First-principles data

InGaZnO4 quenched into the amorphous state at 270 K ps⁻¹, O atom (neighbours Ga at 1.96 Å (which has 4 O), Zn at 2.04 Å (4 O), Zn at 2.05 Å (4 O), In at 2.12 Å (5 O); 2.32 Å from the defect) at an O vacancy (charge +2; the missing O was bonded to 2 In and 1 Zn; nearest metals Zn at 2.0 Å, In at 2.5 Å, In at 2.6 Å, Zn at 2.8 Å and Zn at 3.0 Å)
functional: r²SCAN
remark: not checked against measurements; a learned potential made the glass; includes a lasting rearrangement of the glass; without the cell's charged background, about 0.2 eV higher per unit of positive charge; with the core hole its sign may differ
initial-state contribution to the O 1s binding energy shift from the average over O atoms in the defect-free film: 0.88 eV
initial-state chemical shift of the O 1s XPS binding energy from the same atom's defect-free value: 0.73 eV